Computed values

Pt1 S4 Sn1, 2D slab, +1% uniaxial strain along a shortest lattice vector by HSE → ionization potential 6.8 eV
trigonal ordered W0.25Mo0.75N [P-3m1] by revPBE (remark: doubtful: it includes the strain energy of another functional's geometry) → E_form -0.4 eV/atom
ZrBr3 [P63/mcm], +2.4% biaxial strain in the (11-20) plane by PBE+D3(BJ) (remark: doubtful) → N(E) within ~0.2 eV of E_F 0.431 states/eV per atom
ilmenite-type CoMnO3, -1.6% biaxial strain in the (0001) plane by LDA (remark: not the ground state) → magnetization M 1.2 μB per atom [observed: unstrained CoMnO3 (ilmenite, R-3): saturation moment per atom 0.14 μB (approximate, per formula unit)]